Calculated properties

Task: estimate the r2SCAN+rVV10 result for bcc V (110) on top of rhombohedral LiPb (011̄2).
Answer: work per unit area to separate the interface into two free surfaces 2.35 J m-2, d_min (film–substrate) 2.83 Å and ΔΦ (V relative to LiPb) 0.972 eV

Q: What does r2SCAN+rVV10 give for tetragonal W₅Si₃ (110) on top of cubic CdSe (110)?
A: The d_min (film–substrate) is 2.41 Å and the interface dipole is 0.134 eV.

Task: estimate the r2SCAN+rVV10 result for tetragonal PtS (110) on top of tetragonal SnO₂ (100).
Answer: work per unit area to separate the interface into two free surfaces 1.30 J m-2, d_min (film–substrate) 2.11 Å and interface dipole -0.629 eV

Q: What does r2SCAN+rVV10 give for P-3m1 TiS2(0001) on P63/mmc InSe(0001)?
A: The work per unit area to separate the interface into two free surfaces is 0.242 J m-2, the d_min (film–substrate) is 3.43 Å and the interface dipole is 0.363 eV.

Task: estimate the r2SCAN+rVV10 with HSE06 band edges result for the C15 MgCu₂ (110)/cubic AlAs (110) interface (remark: this method failed a lab check: a barrier's change between two metals on one substrate).
Answer: barrier height Φ_Bn 0.689 eV and barrier height Φ_Bp 1.29 eV

Task: estimate the r2SCAN+rVV10 with HSE06 band edges result for a film of cubic ZrO₂ (111) on cubic SiC₂N₄ (111).
Answer: VBO (ZrO₂ relative to SiC₂N₄) -1.19 eV and CBO (ZrO₂ relative to SiC₂N₄) -1.75 eV

Q: What does r2SCAN+rVV10 give for tetragonal BaCu₂O₂ (001) on top of cubic GaAs (100)?
A: The work per unit area to separate the interface into two free surfaces is 1.73 J m-2, the d_min (film–substrate) is 1.79 Å and the interface dipole is -1.75 eV.

Task: estimate the HSE06 + spin-orbit coupling result for the GaN/In₀.₂₅Al₀.₄₃₇₅Ga₀.₃₁₂₅N heterojunction, (101̄0) orientation, at the in-plane lattice constant of GaN.
Answer: CBO (In₀.₂₅Al₀.₄₃₇₅Ga₀.₃₁₂₅N relative to GaN) -0.180 eV and calculated band gap of GaN 3.22 eV